Computed values

[r2SCAN+rVV10] melt-quenched amorphous La27.6Sr15.5O56.9 (remark: a learned potential made the glass): dens. = 5.469 g/cm3, modulus of elasticity = 66.1 GPa, average coordination number of the cations = 5.67, avg. bond length = 2.452 Å, formation energy = -3.40 eV atom⁻¹
[DFT-r2SCAN] amorphous tungsten-zirconium (72 at.% W and 28 at.% Zr) (remark: a learned potential made the glass): dens. = 14.37 g/cm3, mean coordination number (MCN) = 12.7, avg. bond length = 2.979 Å, formation energy = 0.313 eV atom⁻¹
[a learned potential] amorphous As30Si16Sb11Se43: dens. = 4.057 g/cm3, number density (ρ_N) = 32.87 atoms/nm³, average CN = 2.762
[r2SCAN+rVV10] melt-quenched amorphous Ti19Hf10.1Nb3.6O67.3 (remark: a learned potential made the glass): dens. = 5.835 g/cm3, modulus of elasticity = 124 GPa, average coordination number of the cations = 5.99, avg. bond length = 2.007 Å, formation energy = -3.36 eV atom⁻¹
[r2SCAN with HSE06's shift] melt-quenched amorphous Si24.3B12.5O55N8.2 (remark: a learned potential made the glass): calculated Tauc-plot optical bandgap = 6.96 eV, refractive index n at λ = 633 nm = 1.523
[r2SCAN+rVV10] melt-quenched amorphous germanium-tellurium-sulfur (40 at.% Ge, 27 at.% Te and 33 at.% S) (remark: a learned potential made the glass): dens. = 4.278 g/cm3, modulus of elasticity = 25.1 GPa, mean coordination number (MCN) = 2.79, avg. bond length = 2.447 Å, formation energy = -0.110 eV atom⁻¹
[DFT-r2SCAN] amorphous Zr34Hf33Y33 oxide (remark: a learned potential made the glass): total dielectric constant (electronic + ionic) = 18.8
[r2SCAN+rVV10] melt-quenched amorphous Sn26.3Ga4.8Hf3.1O65.9 (remark: a learned potential made the glass): dens. = 6.708 g/cm3, modulus of elasticity = 128 GPa, average coordination number of the cations = 5.79, avg. bond length = 2.057 Å, formation energy = -1.95 eV atom⁻¹
[r2SCAN with HSE06's shift] melt-quenched amorphous Ti20.1Nb11.3O68.6 (remark: a learned potential made the glass): calculated Tauc-plot optical bandgap = 4.03 eV, refractive index n at λ = 633 nm = 2.358
[r2SCAN with HSE06's shift] melt-quenched amorphous indium-arsenic-tellurium (12 at.% In, 38 at.% As and 50 at.% Te) (remark: a learned potential made the glass): refractive index n at λ = 1550 nm = 4.170
[DFT-HSE06] melt-quenched amorphous Al18.6Mg14.9Si7.9O58.6 (remark: a learned potential made the glass): calculated electronic band gap taking tail states into account = 4.99 eV
[DFT-r2SCAN] melt-quenched amorphous Ta20.9Ti6.9Si2.1O70.1 (remark: a learned potential made the glass): total dielectric constant (electronic + ionic) = 19.7